Calculated properties

formula	space group	system	theory	remark	result
amorphous indium gallium oxide with an atomic In:Ga ratio of 1:1	-	O atom (bonded to 3 In and 1 Ga; 3.95 Å from the defect) at interstitial H (charge +1; as a hydroxyl; nearest metals Ga at 2.5 Å, In at 2.6 Å, Ga at 2.6 Å, Ga at 2.7 Å and In at 2.8 Å)	r2SCAN meta-GGA	such values missed their lab check; a learned potential made the glass; includes a lasting rearrangement of the glass	¹⁷O QCC (C_Q) -2.27 MHz; quadrupolar asymmetry parameter η_Q 0.82
C_O-H complex near the a-SiO2/a-InGaZnO4 interface	-	6.4 Å into the amorphous InGaZnO4 from interface 2	HSE06 hybrid DFT	one site in one model	net spin magnetic moment in charge state +5 0.00 Bohr magnetons
Si-on-C substitution near the SiO2/4H-SiC interface in polar-face model 3	-	3.0 Å into the 4H-SiC from interface 2, the C face, (000-1), of 4H-SiC against SiO2, at a site bonded to 4 Si, Fermi level at the VBM of 4H-SiC, against Si and graphite	r2SCAN meta-GGA	one site in one model; not checked against measurements	defect formation energy in charge state +1 3.95 eV; defect formation energy in charge state 0 4.10 eV; defect formation energy in charge state -1 6.78 eV
amorphous mixed oxide of indium, gallium and zinc in the atomic proportions 2:2:1	-	O atom (bonded to 1 In and 2 Ga; 2.81 Å from the defect) at interstitial H (charge -1; as a hydroxyl; nearest metals In at 2.6 Å, Ga at 2.7 Å, In at 2.8 Å, Ga at 2.8 Å and In at 2.8 Å)	r2SCAN meta-GGA	such values missed their lab check; a learned potential made the glass; metals trap two of the electrons, and in HSE06 such forms are almost never as stable as charge +1; includes a lasting rearrangement of the glass	¹⁷O QCC (C_Q) 5.16 MHz; quadrupolar asymmetry parameter η_Q 0.47
monoclinic hafnium oxide	P21/c, monoclinic	S_O-Ti_Hf pair, charge +1, spin 1/2, on the O site with 3 Hf at a mean 2.08 Å, about C1 symmetry, nucleus: S with 1 O at 2.27 Å, 1 Ti at 2.32 Å and 3 Hf at 2.49 to 2.87 Å, part of the defect and with the most spin	r²SCAN on HSE06 geometries	this charge is never the stable one	C_Q(³³S) -30.0 MHz; ∫(ρ↑ − ρ↓) dV over the atom's Voronoi cell 0.494 electrons
hydrogen-terminated diamond (111) surface with one H on each surface C	-	band of the bend of CH bonded to three C (mixed with the motion of the slab's own bonds; 8 modes per cell) at the reacting site after the step C-H* + Hf(NMe2)4 → C-Hf(NMe2)3* + HNMe2, 0.9 nm² cell	r²SCAN+rVV10	the product may have lower forms	harmonic wavenumber of the lowest mode in the band 1228 1/cm; highest harmonic frequency in the band 1277 1/cm
4H-SiC(000-1), with one H on each top C atom, after adsorbing 6.1 HF per nm²	-	0.98 nm² cell	rev-vdW-DF2//r²SCAN+rVV10	a rebuilt layer, which a real surface needn't reach; on the hexagonally stacked one of this polytype's two terraces; r2SCAN+rVV10 missed its lab check on level shifts	vacuum level shift relative to the unmodified surface, referenced to the electrostatic potential deep in the slab 1.42 eV
clean Ru(0001)	-	ordered monolayer of the thiol C18H38S (R-SH → RS* + ½ H2, R = octadecyl), 4.54 molecules per nm², 2 per cell	rev-vdW-DF2	not checked against measurements	monolayer formation energy per molecule from the uncoated substrate and the vapor (negative values favorable) -3.65 eV; SAM formation energy per area vs the unfunctionalized surface and gas-phase precursor (favorable when negative) -16.6 eV/nm²; bare-substrate work function 5.37 eV
Nb in place of one Si atom 1.4 Å below the Si-terminated MnP-type RhSi(011) surface	-	axes b < a < c	rev-vdW-DF2	this method missed its lab check on pure metals; a whole plane shifted sideways, so it may depend on the slab's size	energy to replace one silicon atom with niobium using the elemental solids as reservoirs 2.03 eV
diamond-cubic germanium	-	N_Ge-O_i pair, at the measured lattice, charge 0, spin 1/2, about C1 symmetry, nucleus: Ge with 4 Ge at 2.45 Å, 4.03 Å from the atom with the most spin, the lower in isotropic coupling's size of 2 such	PBEsol on HSE06 geometries	rough, as it's sensitive to the k-mesh; the isotropic part lacks core polarization	isotropic component of the germanium-73 hyperfine tensor -6.75 MHz; ⁷³Ge dipolar hyperfine constant T (A∥ = a_iso + 2T) -1.88 MHz
gas-phase dissociative electron attachment e⁻ + Cu(acac)(NMe3) → Cu(acac)⁻ + NMe3	-	acac: acetylacetonato	PBE0-D3(BJ)//ωB97X-D3(BJ)	not checked against measurements	thermochemical threshold at 0 K 0.86 eV
rhombohedral yttrium oxyfluoride	R-3m, rhombohedral	N_O center	DD-RSH-CAM	this method missed its lab check on levels	emission FWHM at room temperature for electron capture in charge state 0 0.71 eV
amorphous In-Ga-Zn oxide (In:Ga:Zn = 5:1:6)	-	In atom (bonded to 6 O; 2.65 Å from the defect) at interstitial H (charge +1; as a hydroxyl; nearest metals In at 2.6 Å, Zn at 2.7 Å, In at 2.8 Å, In at 2.8 Å and Ga at 2.9 Å)	r2SCAN meta-GGA	such values missed their lab check, which had only other elements; a learned potential made the glass	nuclear quadrupole interaction constant C_Q(¹¹⁵In) -321 MHz; quadrupolar asymmetry parameter η_Q 0.64
SiH3(NMe2) adsorbed on bare Nb(110)	-	coverage 0.81 per nm², reacted: split into SiC2H6N (on Nb) and 3 × H (on Nb), 2 Si-H and 1 C-H bonds opened	rev-vdW-DF2	the same calculation in r2SCAN+rVV10 missed its lab check; other products may be lower	E_ads for reactive adsorption from the gas phase (negative if exothermic) -4.26 eV
adsorbate-free Si(111) (2×2) surface with adatoms and rest atoms	-	surface Si atom (bonded to 3 Si, and to Zr of the adsorbate; 0.3 Å above the adsorbate-free surface's top heavy atom) beside reacted ZrCl4 (split into Cl3Zr (on Si) and Cl (on Si)), coverage 0.65 per nm²	r²SCAN ΔSCF on r²SCAN+rVV10 geometries	its lab check passed, but had no case like this; the real surface's full reconstruction is left out; other products may be lower	BE(Si 2p3/2) relative to E_vac of the surface prior to adsorption (single-line experimental calibration) 104.44 eV; Si 2p3/2 relative binding energy (substrate line set to zero) 0.36 eV; initial-state term of ΔE_B(Si 2p3/2) relative to the substrate line 0.45 eV; screening component of the substrate-referenced silicon 2p3/2 binding-energy shift -0.09 eV
zircon-type hafnium silicate	-	F_O-La_Hf pair, in its lowest form at each charge	HSEsol	not checked against measurements	relaxation volume ΔV_rel of the 0 charge state 16.8 Å3; dE_f/dε for biaxial strain in the (001) plane, tension positive, q = 0 -330 meV/%; dE_f/dε for uniaxial stress ∥ [100] (ε > 0 in tension, q = 0, min. over orientations) -168 meV/%; strain sensitivity of the defect formation energy under [100] uniaxial tensile stress, signed maximum over orientations (q = 0) -143 meV/%